{"formula": "P21/c-phase ZrO2 with 6.25% of the cation sites taken by Sc and 3.12% of the anion sites taken by F", "case": "stress-free, Zr30Sc2O62F2 SQS supercell, one configuration", "xc": "r2SCAN+rVV10", "average clamped static dielectric constant": 19.2, "smallest principal value of εr^S (static)": 16.0, "intermediate principal clamped static permittivity ε^S": 20.2, "highest principal static relative permittivity at constant strain": 21.4}
{"formula": "amorphous In-Ga-Zn oxide (In:Ga:Zn = 1:3:2)", "case": "O atom (bonded to 1 In, 2 Ga and 1 Zn; 3.05 Å from the defect) at an O vacancy holding one H (charge -1; as H on metal; the missing O was bonded to 1 In and 2 Ga; nearest metals Ga at 1.5 Å, Ga at 1.7 Å, In at 2.7 Å, Zn at 3.1 Å and In at 3.5 Å)", "xc": "r2SCAN", "remark": "such values missed their lab check; a learned potential made the glass; metals trap two of the electrons, and in HSE06 such forms are almost never as stable as charge +1; the sign means little, as η is near 1", "C_Q(¹⁷O) [MHz]": 3.04, "EFG asymmetry parameter η": 0.92}
{"formula": "single Ru adatom at a square-microfaceted A step of Ru(0001) whose edge has Sn in every third site", "xc": "PBEsol", "remark": "the same calculation in r2SCAN+rVV10 missed its lab check on metal adatoms; functionals disagree on its spin; the added element's arrangement is assumed; one such structure, met by chance", "ΔE_ads relative to the free atom, after incorporation into or rearrangement of the surface [eV]": -7.732}
{"formula": "single iridium adatom on iridium (111) with silver on a quarter of the top-layer lattice sites", "xc": "PBEsol", "remark": "the same calculation in r2SCAN+rVV10 missed its lab check on metal adatoms; the added element's arrangement is assumed", "adsorption energy referenced to the isolated gas-phase atom (negative if bound) [eV]": -6.668}
{"formula": "amorphous InGaZnO4 surface bearing 6.9 OH groups per nm²", "case": "reaction O-Ta(NMe2)4* + H2O → O-Ta(NMe2)3(OH)* + HNMe2 (co-reactant's ligand exchange; following O-H* + Ta(NMe2)5 → O-Ta(NMe2)4* + HNMe2; the grafted Ta is bonded to two O of the surface), cell cross-section 1.16 nm² parallel to the surface", "xc": "r2SCAN+rVV10", "remark": "one patch of a glass that a learned potential made", "product-state bond length of the newly formed Ta–O bond [angstrom]": 1.95}
{"formula": "an isolated pair of neutral Na and Au atoms", "case": "lowest electronic state found, head-on collision, by centre-of-mass energy", "xc": "scalar-relativistic Hartree-Fock", "remark": "not checked against measurements", "classical turning point at 1 eV [angstrom]": 1.990, "classical turning point at 3 eV [angstrom]": 1.821, "classical turning point at 10 eV [angstrom]": 1.564, "classical turning point at 30 eV [angstrom]": 1.300, "classical turning point at 100 eV [angstrom]": 1.017, "classical turning point at 300 eV [angstrom]": 0.772}
{"formula": "a-In2O3", "case": "O atom (neighbours In at 2.04 Å (which has 4 O), In at 2.22 Å (6 O), In at 2.29 Å (6 O), In at 2.42 Å (6 O); 3.42 Å from the defect) at an O vacancy (charge +1; the missing O was bonded to 4 In; nearest metals In at 2.0 Å, In at 2.2 Å, In at 2.3 Å, In at 2.7 Å and In at 3.4 Å)", "xc": "r2SCAN", "remark": "not checked against measurements; a learned potential made the glass; it may ionize in a larger cell; this form is never the stable one in HSE06", "A_iso(¹⁷O) [MHz]": -21.0, "principal ¹⁷O hyperfine coupling constant of smallest magnitude [MHz]": -14.4, "¹⁷O hyperfine principal value (intermediate in magnitude) [MHz]": -14.6, "¹⁷O hyperfine principal value (largest in magnitude) [MHz]": -34.0}
{"formula": "rearranged surface-fluorinated m-ZrO2(-111) slab bearing F, with HF adsorbed at an areal density of 1.5 nm⁻²", "case": "simulation cell with a 1.33 nm² cross-section parallel to the surface", "xc": "r2SCAN+rVV10", "remark": "from a provisional projection", "initial-state average ICOHP of the back bonds to Zr left unbroken, for surface O that gains 1 added H neighbors [eV]": -4.63, "final-state average ICOHP of the unbroken back bonds to Zr of surface O atoms having 1 added H neighbors [eV]": -3.05}
{"formula": "Cu2O(100) with 5.6×10¹⁴ cm⁻² bridging OH (copper native oxide model)", "case": "reaction [C2H5O]* + HfCl4 → Cl* + [C2H5O]HfCl3 at a full inhibitor layer of ethanol (bound by EtOH + OH* → C2H5O* + H2O; 5.6 per nm²), 1.43 nm² slab cell, gas phase at 10 Pa", "xc": "transition-state theory on r2SCAN+rVV10", "remark": "not checked against measurements; a higher saddle may lie on the way; an unconfirmed saddle; other bonds change too; with estimated vibrations", "lg(k_rev/s⁻¹), T = 250 °C": -1.8}
{"formula": "wurtzite AlN with 25% Zn and 8.33% W on the cation sublattice", "case": "stress-free, Al32Zn12W4N48 SQS supercell, one configuration", "xc": "r2SCAN+rVV10", "remark": "this method missed its lab check; the gap is narrow, which makes responses unsure", "thickness-extensional coupling factor squared, k_t² [%]": 5.2}
{"formula": "clean Si(001)-2×1, strained by −1.5% in its plane", "case": "reaction SiH3CH3(g) → SiH2CH3* + H* (dissociative adsorption) at the two atoms of one dimer (bare Si and bare Si), 2.29 nm² cell", "xc": "r2SCAN+rVV10", "Si-Si bond length of the newly formed bond in the product [angstrom]": 2.34, "product-state bond length of the newly formed H–Si bond [angstrom]": 1.49}
{"formula": "gas-phase ion-pair formation e⁻ + Hdmap → (CH3)2NCH2CHCH3⁺ (rearranged) + OH⁻ + e⁻", "case": "parent molecule: 1-dimethylamino-2-propanol", "xc": "ωB97M-V//ωB97X-D3(BJ)", "remark": "not checked against measurements", "thermodynamic threshold energy at 0 K [eV]": 7.19}